Zn3CdMgTe5 in R3m by HSE06 => calculated band gap 1.90 eV
Ni4Pt4CoFe in P4mm, (110) surface plane, 3.8 Å thick film by HSE06 => calculated band gap 0.00 eV